DFT results

crystal  space group  method  calculated band gap [eV]
AlB15Se16  Cm  DD-RSH-CAM with spin-orbit coupling  2.87